Simulation summary

crystal	system	functional	remark	E(parent bulk) − E(monoclinic P21/c bulk) [meV per cation]
slab model of the orthorhombic Pbcn Hf0.5Zr0.5O2 (110) surface (free-standing, 2 cation layers)	pristine surface, alternating planes of hafnium and zirconium, indexed using lattice parameters 5.0, 5.7 and 5.2 Å	r2SCAN on r2SCAN+rVV10 geometries	not checked against measurements	107.5
freestanding (110)-oriented ZrO2 thin film 8 cation layers thick, cut from the ferroelectric orthorhombic Pca2_1 phase	P ∥ c, 3 × (O → 2 F) per face, 37 Å² cell	LDA on r2SCAN+rVV10 geometries	not checked against measurements	40.1
a free-standing (112) film of 8 cation layers cut from tetragonal (P42/nmc) HfO2	indexed on a 3.6 × 3.6 × 5.2 Å cell, with 1 HF taken up on each face per 36 Å² cell	r2SCAN on r2SCAN+rVV10 geometries	not checked against measurements	147.5